DFT results

Crystal, Space group, System, Theory, Result, measured
Fe3Co2Mn, P-3m1, same cell size and shape as Fe3Co2Pt, WC, density of states within about 0.2 eV of the Fermi level 0.915 states/eV per atom; spin polarisation near the Fermi level 28.72 %; largest spin moment on one atom 2.708 μB, -
paratellurite (TeO2), -, (001) plane strained biaxially by -0.8%, HSE06@PBE, computed band gap 3.94 eV, "unstrained TeO2 (α, P41212): optical gap 3.75 eV"
SiSn, Fm-3m, -, PET-MAD-S 1.6 (machine-learned potential), energy relative to the R3m structure 262.7 meV/atom, -
Li2TaSbO6, R3, -, GGA-PBE, volume 10.7 Å³ per atom, -